DFT results

According to r²SCAN, NbAlCa2O6 (I4/m) has a formation energy of -3.27 eV/atom.